{"compound": "NdB3O6", "space_group": "C2/c", "system": "electrons", "method": "HSE06", "thermopower at 300 K for a doping level of 1e+18 cm⁻³ [uV/K]": -708, "thermopower at 300 K for a doping level of 1e+19 cm⁻³ [uV/K]": -510, "thermopower at 300 K for a doping level of 1e+20 cm⁻³ [uV/K]": -312, "thermopower at 300 K for a doping level of 1e+21 cm⁻³ [uV/K]": -120}
{"compound": "hexahydroborite (Ca[B(OH)4]2·2H2O)", "system": "electrons in the conduction band", "method": "HSE06 with spin–orbit coupling", "thermopower at 300 K for a doping level of 1e+18 cm⁻³ [uV/K]": -416, "thermopower at 300 K for a doping level of 1e+19 cm⁻³ [uV/K]": -224, "thermopower at 300 K for a doping level of 1e+20 cm⁻³ [uV/K]": -74}
{"compound": "Ag2HgSiS4", "space_group": "Pmn21", "system": "holes", "method": "r2SCAN with spin–orbit coupling", "remark": "The undoped crystal's own electrons and holes change the coefficient by 10 μV/K or more up to 10¹⁸ per cm³ at 900 K, and the second set's often at heavier doping and lower temperature too. Those values hang on the gap, and on giving electrons and holes the same relaxation time. r2SCAN usually makes a gap too narrow. HSE06 gives these bands a gap of 1.65 eV", "thermopower at 300 K for a doping level of 1e+18 cm⁻³ [uV/K]": 504, "thermopower at 300 K for a doping level of 1e+19 cm⁻³ [uV/K]": 309, "thermopower at 300 K for a doping level of 1e+20 cm⁻³ [uV/K]": 135, "thermopower at 300 K for a doping level of 1e+21 cm⁻³ [uV/K]": 54}
{"compound": "stronadelphite (strontium fluorapatite)", "system": "free holes", "method": "r2SCAN with spin–orbit coupling", "remark": "The holes are so heavy that they may hop rather than move in bands, which the calculation assumes", "thermopower at 300 K for a doping level of 1e+18 cm⁻³ [uV/K]": 752, "thermopower at 300 K for a doping level of 1e+19 cm⁻³ [uV/K]": 553, "thermopower at 300 K for a doping level of 1e+20 cm⁻³ [uV/K]": 355, "thermopower at 300 K for a doping level of 1e+21 cm⁻³ [uV/K]": 161}
{"compound": "monoclinic chromyl fluoride", "space_group": "No. 14", "system": "free holes", "method": "HSE06 with spin–orbit coupling", "remark": "The holes are so heavy that they may hop rather than move in bands, which the calculation assumes", "thermopower at 300 K for a doping level of 1e+18 cm⁻³ [uV/K]": 822, "thermopower at 300 K for a doping level of 1e+19 cm⁻³ [uV/K]": 623, "thermopower at 300 K for a doping level of 1e+20 cm⁻³ [uV/K]": 425, "thermopower at 300 K for a doping level of 1e+21 cm⁻³ [uV/K]": 225}
{"compound": "Li2Pd", "space_group": "P6/mmm", "system": "holes", "method": "r2SCAN with spin–orbit coupling", "remark": "The undoped crystal's own electrons and holes change the coefficient by 10 μV/K or more up to 10²¹ per cm³ at 300 K, up to 10²¹ at 600 K and up to 10²¹ at 900 K, and the second set's often at heavier doping and lower temperature too. Those values, of which some even have their sign reversed, hang on the overlap, and on giving electrons and holes the same relaxation time. HSE06 gives these bands no gap", "thermopower at 300 K for a doping level of 1e+18 cm⁻³ [uV/K]": -3, "thermopower at 300 K for a doping level of 1e+19 cm⁻³ [uV/K]": -3, "thermopower at 300 K for a doping level of 1e+20 cm⁻³ [uV/K]": -3, "thermopower at 300 K for a doping level of 1e+21 cm⁻³ [uV/K]": -4}
{"compound": "alpha-beryllium oxide", "system": "free holes", "method": "HSE06 with spin–orbit coupling", "thermopower at 300 K for a doping level of 1e+18 cm⁻³ [uV/K]": 616, "thermopower at 300 K for a doping level of 1e+19 cm⁻³ [uV/K]": 420, "thermopower at 300 K for a doping level of 1e+20 cm⁻³ [uV/K]": 243, "thermopower at 300 K for a doping level of 1e+21 cm⁻³ [uV/K]": 110}
{"compound": "orthorhombic lead bromochloride", "space_group": "No. 62", "system": "electrons in the conduction band", "method": "r2SCAN with spin–orbit coupling", "thermopower at 300 K for a doping level of 1e+18 cm⁻³ [uV/K]": -650, "thermopower at 300 K for a doping level of 1e+19 cm⁻³ [uV/K]": -452, "thermopower at 300 K for a doping level of 1e+20 cm⁻³ [uV/K]": -259, "thermopower at 300 K for a doping level of 1e+21 cm⁻³ [uV/K]": -101}
{"compound": "rhombohedral BiAlF6", "space_group": "No. 148", "system": "free holes", "method": "r2SCAN with spin–orbit coupling", "remark": "The holes are so heavy that they may hop rather than move in bands, which the calculation assumes", "thermopower at 300 K for a doping level of 1e+18 cm⁻³ [uV/K]": 761, "thermopower at 300 K for a doping level of 1e+19 cm⁻³ [uV/K]": 563, "thermopower at 300 K for a doping level of 1e+20 cm⁻³ [uV/K]": 365, "thermopower at 300 K for a doping level of 1e+21 cm⁻³ [uV/K]": 172}
{"compound": "gamma-Sr2GeSe4", "system": "free holes", "method": "HSE06 with spin–orbit coupling", "thermopower at 300 K for a doping level of 1e+18 cm⁻³ [uV/K]": 560, "thermopower at 300 K for a doping level of 1e+19 cm⁻³ [uV/K]": 366, "thermopower at 300 K for a doping level of 1e+20 cm⁻³ [uV/K]": 198, "thermopower at 300 K for a doping level of 1e+21 cm⁻³ [uV/K]": 70}
{"compound": "barytocalcite barium calcium carbonate", "system": "electrons in the conduction band", "method": "HSE06 with spin–orbit coupling", "thermopower at 300 K for a doping level of 1e+18 cm⁻³ [uV/K]": -629, "thermopower at 300 K for a doping level of 1e+19 cm⁻³ [uV/K]": -431, "thermopower at 300 K for a doping level of 1e+20 cm⁻³ [uV/K]": -238, "thermopower at 300 K for a doping level of 1e+21 cm⁻³ [uV/K]": -77}
{"compound": "β-Sr2SiO4", "space_group": "P21/c", "system": "holes", "method": "HSE06 with spin–orbit coupling", "thermopower at 300 K for a doping level of 1e+18 cm⁻³ [uV/K]": 695, "thermopower at 300 K for a doping level of 1e+19 cm⁻³ [uV/K]": 497, "thermopower at 300 K for a doping level of 1e+20 cm⁻³ [uV/K]": 303, "thermopower at 300 K for a doping level of 1e+21 cm⁻³ [uV/K]": 132}
{"compound": "Sr3MgSb2O9", "space_group": "P-3m1", "system": "holes", "method": "HSE06 with spin–orbit coupling", "thermopower at 300 K for a doping level of 1e+18 cm⁻³ [uV/K]": 695, "thermopower at 300 K for a doping level of 1e+19 cm⁻³ [uV/K]": 498, "thermopower at 300 K for a doping level of 1e+20 cm⁻³ [uV/K]": 308, "thermopower at 300 K for a doping level of 1e+21 cm⁻³ [uV/K]": 141}
{"compound": "Engel's salt (KMgH9C2O10)", "system": "free holes", "method": "r2SCAN with spin–orbit coupling", "remark": "The holes are so heavy that they may hop rather than move in bands, which the calculation assumes", "thermopower at 300 K for a doping level of 1e+18 cm⁻³ [uV/K]": 797, "thermopower at 300 K for a doping level of 1e+19 cm⁻³ [uV/K]": 598, "thermopower at 300 K for a doping level of 1e+20 cm⁻³ [uV/K]": 400, "thermopower at 300 K for a doping level of 1e+21 cm⁻³ [uV/K]": 196}
{"compound": "orthorhombic Cu2SiO3", "space_group": "No. 36", "system": "electrons in the conduction band", "method": "r2SCAN with spin–orbit coupling", "thermopower at 300 K for a doping level of 1e+18 cm⁻³ [uV/K]": -466, "thermopower at 300 K for a doping level of 1e+19 cm⁻³ [uV/K]": -271, "thermopower at 300 K for a doping level of 1e+20 cm⁻³ [uV/K]": -105, "thermopower at 300 K for a doping level of 1e+21 cm⁻³ [uV/K]": -26}
{"compound": "orthorhombic LaYZr2O7", "space_group": "No. 74", "system": "electrons in the conduction band", "method": "HSE06 with spin–orbit coupling", "thermopower at 300 K for a doping level of 1e+18 cm⁻³ [uV/K]": -457, "thermopower at 300 K for a doping level of 1e+19 cm⁻³ [uV/K]": -263, "thermopower at 300 K for a doping level of 1e+20 cm⁻³ [uV/K]": -100, "thermopower at 300 K for a doping level of 1e+21 cm⁻³ [uV/K]": -24}
{"compound": "tetragonal RbCuC2", "space_group": "No. 131", "system": "free holes", "method": "HSE06 with spin–orbit coupling", "thermopower at 300 K for a doping level of 1e+18 cm⁻³ [uV/K]": 753, "thermopower at 300 K for a doping level of 1e+19 cm⁻³ [uV/K]": 554, "thermopower at 300 K for a doping level of 1e+20 cm⁻³ [uV/K]": 357, "thermopower at 300 K for a doping level of 1e+21 cm⁻³ [uV/K]": 168}
{"compound": "ScInSe2", "space_group": "R3m", "system": "holes", "method": "HSE06 with spin–orbit coupling", "thermopower at 300 K for a doping level of 1e+18 cm⁻³ [uV/K]": 324, "thermopower at 300 K for a doping level of 1e+19 cm⁻³ [uV/K]": 144, "thermopower at 300 K for a doping level of 1e+20 cm⁻³ [uV/K]": 39}
{"compound": "orthorhombic Mg3HgO4", "space_group": "No. 65", "system": "free holes", "method": "HSE06 with spin–orbit coupling", "thermopower at 300 K for a doping level of 1e+18 cm⁻³ [uV/K]": 625, "thermopower at 300 K for a doping level of 1e+19 cm⁻³ [uV/K]": 426, "thermopower at 300 K for a doping level of 1e+20 cm⁻³ [uV/K]": 228, "thermopower at 300 K for a doping level of 1e+21 cm⁻³ [uV/K]": 54}
{"compound": "Ca5SnS6", "space_group": "C2/m", "system": "holes", "method": "HSE06 with spin–orbit coupling", "thermopower at 300 K for a doping level of 1e+18 cm⁻³ [uV/K]": 677, "thermopower at 300 K for a doping level of 1e+19 cm⁻³ [uV/K]": 479, "thermopower at 300 K for a doping level of 1e+20 cm⁻³ [uV/K]": 283, "thermopower at 300 K for a doping level of 1e+21 cm⁻³ [uV/K]": 103}
{"compound": "monoclinic KSbB2O6", "space_group": "No. 9", "system": "electrons in the conduction band", "method": "HSE06 with spin–orbit coupling", "thermopower at 300 K for a doping level of 1e+18 cm⁻³ [uV/K]": -434, "thermopower at 300 K for a doping level of 1e+19 cm⁻³ [uV/K]": -241, "thermopower at 300 K for a doping level of 1e+20 cm⁻³ [uV/K]": -85, "thermopower at 300 K for a doping level of 1e+21 cm⁻³ [uV/K]": -21}
{"compound": "monoclinic CuBS2", "space_group": "No. 4", "system": "free holes", "method": "HSE06 with spin–orbit coupling", "thermopower at 300 K for a doping level of 1e+18 cm⁻³ [uV/K]": 691, "thermopower at 300 K for a doping level of 1e+19 cm⁻³ [uV/K]": 493, "thermopower at 300 K for a doping level of 1e+20 cm⁻³ [uV/K]": 298, "thermopower at 300 K for a doping level of 1e+21 cm⁻³ [uV/K]": 125}
{"compound": "rhombohedral Ta2Ru3Sn2", "space_group": "No. 160", "system": "free holes", "method": "r2SCAN with spin–orbit coupling", "remark": "The undoped crystal's own electrons and holes change the coefficient by 10 μV/K or more up to 10¹⁹ per cm³ at 600 K and up to 10¹⁹ at 900 K, and the second set's often at heavier doping and lower temperature too. Those values hang on the gap, and on giving electrons and holes the same relaxation time. HSE06 gives these bands a gap of 0.84 eV", "thermopower at 300 K for a doping level of 1e+18 cm⁻³ [uV/K]": 511, "thermopower at 300 K for a doping level of 1e+19 cm⁻³ [uV/K]": 322, "thermopower at 300 K for a doping level of 1e+20 cm⁻³ [uV/K]": 171, "thermopower at 300 K for a doping level of 1e+21 cm⁻³ [uV/K]": 51}
{"compound": "orthorhombic CuAlHfS4", "space_group": "No. 74", "system": "electrons in the conduction band", "method": "r2SCAN with spin–orbit coupling", "remark": "The undoped crystal's own electrons and holes change the coefficient by 10 μV/K or more up to 10¹⁸ per cm³ at 600 K and up to 10¹⁹ at 900 K, and the second set's often at heavier doping and lower temperature too. Those values hang on the gap, and on giving electrons and holes the same relaxation time. r2SCAN usually makes a gap too narrow. HSE06 gives these bands a gap of 1.08 eV", "thermopower at 300 K for a doping level of 1e+18 cm⁻³ [uV/K]": -328, "thermopower at 300 K for a doping level of 1e+19 cm⁻³ [uV/K]": -151, "thermopower at 300 K for a doping level of 1e+20 cm⁻³ [uV/K]": -49}
{"compound": "orthorhombic Y2BeO4", "space_group": "No. 62", "system": "free holes", "method": "r2SCAN with spin–orbit coupling", "thermopower at 300 K for a doping level of 1e+18 cm⁻³ [uV/K]": 627, "thermopower at 300 K for a doping level of 1e+19 cm⁻³ [uV/K]": 430, "thermopower at 300 K for a doping level of 1e+20 cm⁻³ [uV/K]": 238, "thermopower at 300 K for a doping level of 1e+21 cm⁻³ [uV/K]": 93}
{"compound": "orthorhombic gallium fluoride", "space_group": "No. 63", "system": "free holes", "method": "HSE06 with spin–orbit coupling", "remark": "The holes are so heavy that they may hop rather than move in bands, which the calculation assumes", "thermopower at 300 K for a doping level of 1e+18 cm⁻³ [uV/K]": 761, "thermopower at 300 K for a doping level of 1e+19 cm⁻³ [uV/K]": 563, "thermopower at 300 K for a doping level of 1e+20 cm⁻³ [uV/K]": 365, "thermopower at 300 K for a doping level of 1e+21 cm⁻³ [uV/K]": 174}
{"compound": "monoclinic LaGeS3", "space_group": "No. 14", "system": "electrons in the conduction band", "method": "r2SCAN with spin–orbit coupling", "thermopower at 300 K for a doping level of 1e+18 cm⁻³ [uV/K]": -574, "thermopower at 300 K for a doping level of 1e+19 cm⁻³ [uV/K]": -378, "thermopower at 300 K for a doping level of 1e+20 cm⁻³ [uV/K]": -194, "thermopower at 300 K for a doping level of 1e+21 cm⁻³ [uV/K]": -64}
{"compound": "trirutile-type magnesium bismuthate", "system": "electrons in the conduction band", "method": "HSE06 with spin–orbit coupling", "thermopower at 300 K for a doping level of 1e+18 cm⁻³ [uV/K]": -297, "thermopower at 300 K for a doping level of 1e+19 cm⁻³ [uV/K]": -124, "thermopower at 300 K for a doping level of 1e+20 cm⁻³ [uV/K]": -33}
{"compound": "KBO2", "space_group": "R-3c", "system": "holes", "method": "HSE06 with spin–orbit coupling", "thermopower at 300 K for a doping level of 1e+18 cm⁻³ [uV/K]": 653, "thermopower at 300 K for a doping level of 1e+19 cm⁻³ [uV/K]": 455, "thermopower at 300 K for a doping level of 1e+20 cm⁻³ [uV/K]": 261, "thermopower at 300 K for a doping level of 1e+21 cm⁻³ [uV/K]": 94}
{"compound": "monoclinic LuYO2(O2)", "space_group": "No. 8", "system": "electrons in the conduction band", "method": "r2SCAN with spin–orbit coupling", "thermopower at 300 K for a doping level of 1e+18 cm⁻³ [uV/K]": -761, "thermopower at 300 K for a doping level of 1e+19 cm⁻³ [uV/K]": -562, "thermopower at 300 K for a doping level of 1e+20 cm⁻³ [uV/K]": -364, "thermopower at 300 K for a doping level of 1e+21 cm⁻³ [uV/K]": -170}
{"compound": "cubic perovskite SZO", "system": "electrons in the conduction band", "method": "r2SCAN with spin–orbit coupling", "thermopower at 300 K for a doping level of 1e+18 cm⁻³ [uV/K]": -520, "thermopower at 300 K for a doping level of 1e+19 cm⁻³ [uV/K]": -325, "thermopower at 300 K for a doping level of 1e+20 cm⁻³ [uV/K]": -154, "thermopower at 300 K for a doping level of 1e+21 cm⁻³ [uV/K]": -48}
{"compound": "rhombohedral KLi6TaO6", "space_group": "No. 166", "system": "free holes", "method": "r2SCAN with spin–orbit coupling", "thermopower at 300 K for a doping level of 1e+18 cm⁻³ [uV/K]": 591, "thermopower at 300 K for a doping level of 1e+19 cm⁻³ [uV/K]": 394, "thermopower at 300 K for a doping level of 1e+20 cm⁻³ [uV/K]": 204, "thermopower at 300 K for a doping level of 1e+21 cm⁻³ [uV/K]": 78}